DFT results

compound & symmetry & system & method & remark & ω$_{max}$(Γ) [1/cm] \\
\hline
Al$_{3}$As$_{2}$P & Imm2 & +1% axial strain in the [100] direction & PBE & without LO-TO splitting & 407 \\
sinoite (N$_{2}$OSi$_{2}$) & - & (010) plane strained biaxially by -2.4% & PBEsol & without LO-TO splitting & 1087 \\